Calculated properties

| Formula | Case | Functional | Remark | Nearest-neighbour distance from Pd [angstrom] |
|---|---|---|---|---|
| interstitial Pd in a-SiCN:H with 39 at.% H | charge 0 e, most stable site in each amorphous cell, cell-averaged | r2SCAN | this method missed its lab check; the glass is a bond-switching model | 1.69 |